[the mean of r2SCAN and BEEF-vdW] atomic oxygen on the Ru(0001) surface following a 1000 L O2 exposure at 250 K: differential adsorption energy of atomic oxygen at the coverage reached = -1.43 eV, mean adsorption energy of oxygen = -2.29 eV